formula  space group  system  functional  remark  result
C₂GeSi₅  Cm  (010) surface, film thickness 14.2 Å  DFT-LDA  doubtful: it includes the strain energy of another functional's geometry  surface energy 1.1 J/m2
Ge₂SbGaTeSe₄  P3m1  -  r2SCAN meta-GGA  doubtful: it includes the strain energy of another functional's geometry  mixing enthalpy with respect to P3m1 Ge₂SbGaTe₅ and P3m1 Ge₂SbGaSe₅ 14.86 meV per atom